Calculated properties

Formula & Symmetry & Case & Functional & Remark & Result & experiment \\
\hline
Hg$_2$GeO$_4$ & Pnma & - & HSE06 & - & computed least direct gap 1.60 eV; density 7.37 g/cm³; energy above competing phases 69 meV/atom & - \\
La-Pt-Zn compound La$_4$Pt$_3$Zn & Pmm2 & - & r2SCAN & - & density 9.68 g/cm³; energy above competing phases 15 meV/atom; cohesive energy 5.31 eV/atom; states at Fermi level 0.80 per eV per atom & - \\
magnesium zinc sulfide Mg$_2$ZnS$_3$ & Cmc2$_1$ & temperature: 300, grain: 20 & r2SCAN & - & lattice thermal conductivity along c at 300 K by the Boltzmann equation in r2SCAN 16.20 W/(m K) & - \\
rubidium tin oxide Rb$_2$Sn$_3$O$_7$ & Pnma & - & HSE06 & - & energy of formation -1.66 eV per atom & - \\
titanium gallium aluminum nitride Ti$_4$GaAlN$_2$ & P$\bar{6}$m2 & temperature: 300, mass of: Ga, mass: 114.8 & Boltzmann equation in r²SCAN, with Ga's mass set to 114.8 & without scattering by electrons; metallic, and in good metals electrons carry most of the heat; the lattice part leaves out scattering by electrons, so may be too high & mean lattice thermal conductivity at 300 K by the Boltzmann equation in r2SCAN, with one element's mass changed 17.57 W/(m K); lattice thermal conductivity in its best direction at 300 K by the Boltzmann equation in r2SCAN, with one element's mass changed 22.67 W/(m K); lattice thermal conductivity in its worst direction at 300 K by the Boltzmann equation in r2SCAN, with one element's mass changed 7.37 W/(m K); ratio of the best direction's lattice thermal conductivity to the worst's at 300 K by the Boltzmann equation in r2SCAN, with one element's mass changed 3.08; mean lattice thermal conductivity with one isotope of each element at 300 K by the Boltzmann equation in r2SCAN, with one element's mass changed 18.57 W/(m K); lattice thermal conductivity along a at 300 K by the Boltzmann equation in r2SCAN, with one element's mass changed 22.67 W/(m K) & - \\
mercury tin selenide HgSnSe & Cmme & - & r²SCAN+rVV10 & - & ratio of the second-greatest to the greatest of the three principal plasma energies 0.78; share of sunlight that a flat surface absorbs 47 %; transmittance of daylight through a film 10 nm thick 14 %; plasmonic quality −ε1/ε2 at 633 nm 0.00; reflectance at 633 nm 54 %; contrast of the reflectance between polarisations at 633 nm 24 points & - \\
Bi2SiO5 & Cmc21 & - & HSE06 & - & computed band gap 4.06 eV & - \\
Tm6Ni2Sn & Immm & - & r2SCAN & - & mean ε2 of the transitions between bands from 800 to 2500 nm 38.9; mean absorption of a small sphere in water from 700 to 1350 nm 5.7 μm² per μm³; mean absorption of a small sphere in water from 400 to 700 nm 17.4 μm² per μm³ & - \\
FeB-type ZrGe & - & - & r2SCAN & - & phonon-limited resistivity at 300 K along the best direction in r2SCAN, with any correction for spin-orbit coupling 25.22 μΩ cm & - \\
barium titanium oxide Ba$_2$Ti$_6$O$_{13}$ & C2/m & - & r²SCAN+U & - & net moment 0.00 μB per atom & - \\
Y-Au-Zn compound YAuZn$_{11}$ & C2/m & - & r2SCAN & - & energy of formation -0.24 eV per atom & - \\
Ba$_4$AsSBr$_2$ & P2/m & - & r²SCAN+rVV10 & - & energy of formation -2.05 eV per atom & - \\
calcium aluminum oxide Ca$_3$Al$_2$O$_6$ & R$\bar{3}$ & - & r²SCAN+rVV10 & - & shear modulus 57 GPa; Young's modulus 147 GPa & Ca3Al2O6 (Pa-3): Young's modulus 145 GPa \\
copper mercury manganese oxide CuHgMn$_2$O$_6$ & P$\bar{1}$ & - & r²SCAN+U & without LO-TO splitting & top optical phonon 684 cm⁻¹ & - \\
Sb2AsSe2 & C2/m & - & r²SCAN+D4 & - & density 5.90 g/cm³; energy above competing phases -3 meV/atom & - \\
Cu-Al compound Cu$_{13}$Al$_3$ & P4/mmm & (001) slab & r2SCAN & - & surface energy 1.72 J/m² & - \\
strontium bismuth oxide SrBi$_2$O$_6$ & P$\bar{3}$1m & - & HSE06 & - & strongest infrared line in HSE06 456 cm⁻¹; strength of the strongest infrared line in HSE06 2977 km/mol per formula unit; strength per volume of all the infrared lines in HSE06 38.39 km/mol per Å³; share of the strongest infrared line in the strength of all, in HSE06 54 %; highest vibration at Γ, without the longitudinal shift, in HSE06 598 cm⁻¹ & - \\
In$_2$C$_4$As$_2$N$_2$H$_{16}$S$_7$ & C2/c & - & HSE06 & - & computed least direct gap 3.80 eV & - \\
Tm-Pd-Zn compound TmPdZn & P$\bar{6}$2m & - & r2SCAN & - & volume 18.7 Å³ per atom & - \\
scheelite-type ZrSiO$_4$ & - & - & r2SCAN & - & electronic permittivity 4.23; lowest optical vibration at Γ 200 cm⁻¹; highest vibration at Γ, with the longitudinal shift 1022 cm⁻¹; mean frequency of the polar vibrations 296 cm⁻¹ & ZrSiO4 (phase not stated): electronic permittivity 3.8 (from refractive index squared) \\
ErBO3 & C2/c & - & r²SCAN+rVV10 & 4f moments left out & net moment 0.00 μB per atom & - \\
Y$_2$Mn$_2$Si$_2$C & C2/m & - & r2SCAN & - & computed band gap 0.00 eV & - \\
CeMg2Si2-type BaPd$_2$As$_2$ & - & - & phonons alone in r²SCAN, at 300 K & - & mean free path of electrons at 300 K in r2SCAN 8.9 nm & - \\
cubic antiperovskite Ca$_3$PN & - & - & HSE06 with spin-orbit coupling & - & density-of-states mass of the n side's electrons 0.67 mₑ; computed excess of its least direct gap over that gap 0.00 eV & - \\